Calculated properties

crystal  symmetry  case  functional  remark  result
Ca5PdAg4  P4/mmm  (101) surface, 3.5 Å film  HISS  -  calculated E_gap 0.0 eV
TaMn2B4(010)  Immm, orthorhombic  4.7 Å film  PBEsol+DMFT  -  largest local d moment surviving at long times in the paramagnet 2.518 μ_B; largest equal-time local magnetic moment of any d shell 2.979 μ_B
Pt3PdSe8  R-3m, rhombohedral  -  rVV10  without LO-TO splitting  highest optical phonon frequency at Γ 220 cm-1
VMnS4  P-1, triclinic  -  DFT-r2SCAN  -  net spin moment 0.7 μ_B/atom
ScSeS(110)  C2/m, monoclinic  14.5 Å film  DFT-PBEsol  -  electron affinity (EA) 3.9 eV
Zr6SnBi2(10-10)  P-62m, hexagonal  13.3 Å film  AM05  -  N(E) within ~0.2 eV of EF 0.940 states/eV per atom
La5PSe4  I4/mmm, tetragonal  neutral native selenium interstitial, 30-atom cell, from the pure elements  DFT-PBEsol  -  ΔEf 0.7 eV
V2MoFe(110)  Fm-3m, cubic  6.2 Å film  DFT-HSE06  doubtful: it includes the strain energy of another functional's geometry  γ_surf 3.4 J m-2
W4ReS9Te  Cm, monoclinic  -  HSE06+D3(BJ)  -  volume 18 Å3/atom
hexagonal UPt3(0001)  -  9.9 Å film  DFT (LDA)  -  net spin moment 0.3 μ_B/atom
RhF3  Fd-3m  neutral F vacancy, 32-atom cell  r²SCAN+D3(BJ)  -  cell spin magnetic moment 1 μ_B; largest single-site spin moment (m_max) 0.325 μ_B
ordered CdSe0.5Te0.5(100)  P4/nmm, tetragonal  8.3 Å film  vdW-DF3-opt2  -  electron affinity (EA) 4.2 eV
RhPt8Al2(001)  C2/m, monoclinic  11.8 Å film  DFT-r2SCAN  -  mean nearest-neighbor separation 2.604 Å; slab thickness d between the centres of the outermost atoms 11.05 Å; min. internuclear distance 2.502 Å
GeScBiTe4  I-4m2, tetragonal  -  DFT-PBEsol  -  ΔEf -0.4 eV per atom
Ta3VB4  Cm, monoclinic  -  DFT-r2SCAN  -  mean Ta–neighbor distance (7 nearest neighbors) 2.397 Å; mean V–neighbor distance (7 nearest neighbors) 2.376 Å
MgCd2SeTe2  P3m1  neutral Te vacancy (site 1 of 4), 36-atom cell  SCAN+rVV10  -  calculated widest gap in the density of states around EF 0.694 eV; calculated E_LUMO − E_HOMO 0.694 eV